According to r²SCAN+rVV10, an F atom (bonded to W; one of 6 alike) of intact adsorbed WF6 on hydroxylated MgO(111) (13.1 bridging OH/nm²) (adsorbate coverage of 1.09 per nm²) (remark: at best metastable, as a reacted form is lower; a bond of the surface opens) has an internuclear distance of the fluorine-tungsten bond of 1.87 Å and a vertical offset Δz from the highest non-H atom of the pre-adsorption surface of 4.0 Å.
At the r²SCAN+rVV10 level, an F atom (in F5W; bonded to W; accepting an H bond from O; one of 5 alike) of the adsorbed product of the step O-H* + WF6 → O-WF5* + HF on α-quartz SiO₂(10-10) (vicinal silanol density 7.6 nm⁻²) (adsorbate coverage of 0.76 per nm²) (remark: the product may have lower forms) shows an internuclear distance of the fluorine-tungsten bond of 1.88 Å, an acceptor···H separation in the H bond accepted from O–H of 1.92 Å and a vertical offset Δz from the highest non-H atom of the pre-adsorption surface of 1.5 Å.